First-principles data

PBEsol run on L21 GaPd₂Sc, lead atom occupying a gallium lattice site, 6.25% Pb substitution finished: density of states within about 0.4 eV of the Fermi energy = 0.517 states/eV per atom